Q: What does harmonic transition-state theory on RPBE//rev-vdW-DF2 give for the reaction Ir(CH2CHCHCH2)(Cp)* → Ir(CH2CHCHCH2)* + (Cp)* on Ir(211) precovered with 7.7 CO per nm² (lateral cell area: 1.82 nm²) (remark: the barrier may be too high, as the path starts above the reactants' lowest state; DFT didn't follow the whole path; may be too fast, as any rise to the separated fragments isn't counted; the reactant is unbound in this method, so this means little)?
A: The log10 of the rate constant of the forward reaction in s⁻¹ at 200 °C is -18.2, the log10 of the rate constant of the forward reaction in s⁻¹ at 300 °C is -12.8 and the log10 of the rate constant of the forward reaction in s⁻¹ at 400 °C is -9.1.